First-principles data

At the transition-state theory on rev-vdW-DF2//r²SCAN+rVV10 level, pentakis(dimethylamido)tantalum adsorbed on a full inhibitor layer of aniline (bound by aniline → C6H6N* + ½ H2; 2.7 per nm²) on clean (110) facet of W (1.48 nm² cell, gas at 10 Pa) (remark: not checked against measurements; with estimated vibrations) shows a log10 of the equilibrium fractional coverage by the intact molecule, ignoring reactions (250 °C) of -8.1.
At the transition-state theory on optB88-vdW//r²SCAN+rVV10 level, MoCl5 adsorbed on a full inhibitor layer of aniline (bound by aniline + OH* → C6H6N* + H2O; 4.9 per nm²) on hydroxyl-covered wurtzite ZnO(0001) (bridging OH coverage 5.6 nm⁻²) (1.44 nm² cell, gas at 10 Pa) (remark: not checked against measurements; the adsorbed precursor is ionized, so this holds only at about one per cell; the polar slab has an unscreened field; with estimated vibrations) shows a log10 of the equilibrium fractional coverage by the intact molecule, ignoring reactions (400 °C) of -5.8.
According to transition-state theory on rev-vdW-DF2//r²SCAN+rVV10, bis(cyclopentadienyl)dimethylhafnium adsorbed on a full inhibitor layer of (dimethylamino)trimethylsilane (bound by SiMe3(NMe2) → SiC5H14N* + ½ H2; 1.9 per nm²), less one molecule per cell, on clean (0001) facet of Ru (1.57 nm² cell, gas at 10 Pa) (remark: not checked against measurements; the inhibitors move aside, over an unknown barrier; with estimated vibrations) has a log10 of the equilibrium fractional coverage by the intact molecule, ignoring reactions (250 °C) of -2.9.
At the transition-state theory on r²SCAN+rVV10 level, bis(acetylacetonato)dicarbonylruthenium adsorbed on a full inhibitor layer of bis(dimethylamino)dimethylsilane (bound by SiMe2(NMe2)2 → SiC4H12N* + C2H6N*; 1.1 per nm²) on bare TiN(100) (1.78 nm² cell, gas at 10 Pa) (remark: not checked against measurements; with estimated vibrations) shows a log10 of the equilibrium fractional coverage by the intact molecule, ignoring reactions (250 °C) of -6.7.
According to transition-state theory on r²SCAN+rVV10, TiBr4 adsorbed on a full inhibitor layer of butanethiol (bound by BuSH → C4H9S* + ½ H2; 6.1 per nm²) on bare Cu(111) (1.48 nm² cell, gas at 10 Pa) (remark: not checked against measurements; with estimated vibrations) has a log10 of the equilibrium fractional coverage by the intact molecule, ignoring reactions (400 °C) of -9.6.
At the transition-state theory on r²SCAN+rVV10 level, Mo(CO)6 adsorbed on (2×1)-reconstructed Si(100) with each dimer capped by one NH2 and one H (NH2 groups all on the same side of the row) (1.18 nm² cell, gas at 10 Pa) (remark: not checked against measurements) shows a log10 of the equilibrium fractional coverage by the intact molecule, ignoring reactions (250 °C) of -9.2.
According to transition-state theory on rev-vdW-DF2//r²SCAN+rVV10, Si(NCO)4 adsorbed on a full inhibitor layer of (dimethylamino)trimethylsilane (bound by SiMe3(NMe2) + H* → SiC3H9* + C2H7N; 2.8 per nm²), less one molecule per cell, on non-crystalline SiO2 with 4.1 surface OH groups per square nanometer (1.45 nm² cell, gas at 10 Pa) (remark: not checked against measurements; one patch of a glass that a learned potential made; the slab has a lower form; with estimated vibrations) has a log10 of the equilibrium fractional coverage by the intact molecule, ignoring reactions (250 °C) of -7.5.
According to transition-state theory on rev-vdW-DF2//r²SCAN+rVV10, H2 adsorbed on AlN(0001), with NH2 on three in four of the top Al atoms and NH3 on the rest, carrying the product of N-H* + MoCp2H2 → N-MoH2(C5H5)* + CpH (1.00 nm² cell, gas at 10 Pa) (remark: not checked against measurements; the polar slab has an unscreened field; the precursor's own reaction is doubtful) has a log10 of the equilibrium fractional coverage by the intact molecule, ignoring reactions (250 °C) of -7.8.
At the transition-state theory on optB88-vdW//r²SCAN+rVV10 level, H2 adsorbed on amorphous WO3 with 4.1 OH per nm² (a model of tungsten's native oxide), carrying the product of O-H* + Mo(cht)(CO)3 → O-Mo(CO)3(cht·H)* (1.46 nm² cell, gas at 10 Pa) (remark: not checked against measurements; one patch of a glass that a learned potential made; the precursor's own reaction is doubtful) shows a log10 of the equilibrium fractional coverage by the intact molecule, ignoring reactions (250 °C) of -6.7.
According to transition-state theory on HSE06-D3(BJ)//r²SCAN+rVV10, tricarbonyl(trimethylenemethane)ruthenium adsorbed on a full inhibitor layer of butanethiol (bound by BuSH + F* → C4H9S* + HF; 4.2 per nm²), less one molecule per cell, on amorphous HfO2 with 6.7 F per nm² (1.19 nm² cell, gas at 10 Pa) (remark: not checked against measurements; one patch of a glass that a learned potential made; the slab has a lower form; with estimated vibrations) has a log10 of the equilibrium fractional coverage by the intact molecule, ignoring reactions (250 °C) of -7.1.
At the transition-state theory on optB88-vdW//r²SCAN+rVV10 level, Mo(CO)6 adsorbed on a full inhibitor layer of 2,2,6,6-tetramethyl-3,5-heptanedione (enol) (bound by Hthd → C11H19O2* + ½ H2; 1.3 per nm²) on bare Mo(110) (1.54 nm² cell, gas at 10 Pa) (remark: not checked against measurements; it binds more strongly between the inhibitors; with estimated vibrations) shows a log10 of the equilibrium fractional coverage by the intact molecule, ignoring reactions (250 °C) of -9.8.
According to transition-state theory on HSE06-D3(BJ)//r²SCAN+rVV10, MoCl5 adsorbed on a full inhibitor layer of butanethiol (bound by BuSH + OH* → C4H9S* + H2O; 5.8 per nm²), less one molecule per cell, on La2O3(0001) (hexagonal, hydroxylated, 10.0 OH/nm²) (1.20 nm² cell, gas at 10 Pa) (remark: not checked against measurements; its electronic state is in doubt; the slab has a lower form; the surface has many forms, and lower ones may exist; with estimated vibrations) has a log10 of the equilibrium fractional coverage by the intact molecule, ignoring reactions (400 °C) of -7.8.
According to transition-state theory on rev-vdW-DF2//r²SCAN+rVV10, MoO2Cl2 adsorbed on a full inhibitor layer of acetic acid (bound by AcOH → C2H3O2* + ½ H2; 7.2 per nm²) on bare Pt(111) (1.67 nm² cell, gas at 10 Pa) (remark: not checked against measurements; with estimated vibrations) has a log10 of the equilibrium fractional coverage by the intact molecule, ignoring reactions (400 °C) of -9.5.
At the transition-state theory on r²SCAN+rVV10 level, bis(acetylacetonato)dioxomolybdenum adsorbed on a full inhibitor layer of acetic acid (bound by AcOH + OH* → C2H3O2* + H2O; 5.4 per nm²) on non-crystalline Al2O3 with 7.2 surface OH groups per square nanometer (1.11 nm² cell, gas at 10 Pa) (remark: not checked against measurements; crowded by its periodic images; one patch of a glass that a learned potential made; the reference layer relaxed to a lower form; the slab has a lower form; with estimated vibrations) shows a log10 of the equilibrium fractional coverage by the intact molecule, ignoring reactions (250 °C) of -6.0.
According to transition-state theory on HSE06-D3(BJ)//r²SCAN+rVV10, Si2H6 adsorbed on clean p(2×2)-reconstructed Ge(100) surface with asymmetric dimers (1.28 nm² cell, gas at 10 Pa) (remark: not checked against measurements) has a log10 of the equilibrium fractional coverage by the intact molecule, ignoring reactions (250 °C) of -4.8.
At the transition-state theory on r²SCAN+rVV10 level, MoOCl4 adsorbed on bare cubic-phase TaN(100) with a distortion (1.54 nm² cell, gas at 10 Pa) (remark: not checked against measurements; a bond of the adsorbed molecule is much longer than in the gas; a structure isn't fully relaxed; the ideal slab's distortion is peculiar to this cell) shows a log10 of the equilibrium fractional coverage by the intact molecule, ignoring reactions (250 °C) of 0.0.
According to transition-state theory on optB88-vdW//r²SCAN+rVV10, H2 adsorbed on a-TiO2 (4.1 OH nm⁻²) bearing O-Ru(cymene)(chd·H)* from O-H* + Ru(cymene)(chd) → O-Ru(cymene)(chd·H)* (1.46 nm² cell, gas at 10 Pa) (remark: not checked against measurements; one patch of a glass that a learned potential made) has a log10 of the equilibrium fractional coverage by the intact molecule, ignoring reactions (250 °C) of -7.6.
According to transition-state theory on optB88-vdW//r²SCAN+rVV10, bis(tert-butylimido)bis(dimethylamido)molybdenum adsorbed on wurtzite CoO(0001) with 5.7 bridging OH per nm² (a model of native cobalt oxide) (1.40 nm² cell, gas at 10 Pa) (remark: not checked against measurements; this method nearly closes the oxide's gap) has a log10 of the equilibrium fractional coverage by the intact molecule, ignoring reactions (250 °C) of -2.7.
At the transition-state theory on r²SCAN+rVV10 level, tricarbonyl(trimethylenemethane)ruthenium adsorbed on a full inhibitor layer of acetylacetone (enol) (bound by Hacac + OH* → C5H7O2* + H2O; 2.5 per nm²) on disordered RuO2/Ru(0001) with 3.8 OH nm⁻², a stand-in for ruthenium's native oxide (1.57 nm² cell, gas at 10 Pa) (remark: not checked against measurements; one patch of a glass that a learned potential made; with estimated vibrations) shows a log10 of the equilibrium fractional coverage by the intact molecule, ignoring reactions (250 °C) of -5.0.
According to transition-state theory on HSE06-D3(BJ)//r²SCAN+rVV10, Si3H8 adsorbed on clean Si0.5Ge0.5(100)-p(2×2) with buckled dimers (1.22 nm² cell, gas at 10 Pa) (remark: not checked against measurements; one random arrangement of the alloy) has a log10 of the equilibrium fractional coverage by the intact molecule, ignoring reactions (250 °C) of -3.6.
At the transition-state theory on rev-vdW-DF2//r²SCAN+rVV10 level, dicarbonyl(cyclopentadienyl)cobalt adsorbed on a full inhibitor layer of aniline (bound by aniline → C6H6N* + ½ H2; 2.0 per nm²), less one molecule per cell, on clean (0001) facet of Co (1.47 nm² cell, gas at 10 Pa) (remark: not checked against measurements; with estimated vibrations) shows a log10 of the equilibrium fractional coverage by the intact molecule, ignoring reactions (250 °C) of 0.0.
According to transition-state theory on rev-vdW-DF2//r²SCAN+rVV10, bis(ethylcyclopentadienyl)ruthenium adsorbed on a full inhibitor layer of ethanol (bound by EtOH + OH* → C2H5O* + H2O; 3.4 per nm²), less one molecule per cell, on a-MoO3 with 4.1 OH/nm² (Mo native oxide model) (1.46 nm² cell, gas at 10 Pa) (remark: not checked against measurements; one patch of a glass that a learned potential made; the adsorbed precursor is ionized, so this holds only at about one per cell; with estimated vibrations) has a log10 of the equilibrium fractional coverage by the intact molecule, ignoring reactions (250 °C) of -7.9.
According to transition-state theory on r²SCAN+rVV10, tricarbonyl(trimethylenemethane)ruthenium adsorbed on a full inhibitor layer of ethanol (bound by EtOH + OH* → C2H5O* + H2O; 4.5 per nm²) on hydroxylated m-ZrO2(-111) surface (4.5 bridging OH/nm²) (1.33 nm² cell, gas at 10 Pa) (remark: not checked against measurements; with estimated vibrations) has a log10 of the equilibrium fractional coverage by the intact molecule, ignoring reactions (250 °C) of -8.9.
According to transition-state theory on HSE06-D3(BJ)//r²SCAN+rVV10, tricarbonyl(trimethylenemethane)ruthenium adsorbed on a full inhibitor layer of (dimethylamino)trimethylsilane (bound by SiMe3(NMe2) + H* → SiC3H9* + C2H7N; 2.3 per nm²) on rutile SnO2(110) terminated by 4.7 terminal and 4.7 bridging OH groups per nm² (1.29 nm² cell, gas at 10 Pa) (remark: not checked against measurements; sensitive to the slab's thickness; with estimated vibrations) has a log10 of the equilibrium fractional coverage by the intact molecule, ignoring reactions (250 °C) of -10.1.
According to transition-state theory on r²SCAN+rVV10, tetrakis(dimethylamido)hafnium adsorbed on a full inhibitor layer of butanethiol (bound by BuSH → C4H9S* + H*; 4.4 per nm²), less one molecule per cell, on bare NiSi(010) surface, indexed in Pnma with b as the shortest axis (1.13 nm² cell, gas at 10 Pa) (remark: not checked against measurements; crowded by its periodic images; the reference layer relaxed to a lower form; the slab has a lower form; with estimated vibrations) has a log10 of the equilibrium fractional coverage by the intact molecule, ignoring reactions (250 °C) of -9.8.